dielectric-dependent r2SCAN hybrid on r2SCAN geometries gives interstitial oxygen at an a-type threading edge dislocation (TED) in GaN (P6<sub>3</sub>mc, No. 186) (Burgers vector 1/3⟨11-20⟩, line along [0001], glide plane (1-100), core structure: 5/7 ring, one defect per 10.4 Å of line) (remark: the same calculation in r2SCAN missed its lab check in Si) a defect–dislocation binding energy for q = 0, positive for attraction of 4.18 eV.